Q: What does r2SCAN and HSE06 give for AlCu₂O₇Sr₂Y (space group Ima2)?
A: The elastic stiffness C44 is 73.1 GPa, the elastic stiffness C55 is 51.4 GPa and the elastic stiffness C66 is 54.5 GPa.